DFT results

compound; system; method; remark; interlayer separation measured between the facing planes of atoms [angstrom]
α-In2Se3 homobilayer in the AbBcA BaCcB configuration with both tetrahedrally coordinated sides at the outer surfaces; out-of-plane pressure of 1 GPa, stacking labeled bottom to top, anions in uppercase; rev-vdW-DF2; "not checked against measurements; a layer's own planes slip at some shifts, so it may keep its form only by symmetry; sensitive to the choice of valence shells"; 2.767